First-principles data

Task: estimate the SCAN result for CuAu-ordered Ga2PAs in P-4m2 (remark: doubtful: the result may have an error that comes from the set-up or the analysis; without LO-TO splitting).
Answer: maximum zone-center phonon frequency (no LO-TO splitting) 381 cm⁻¹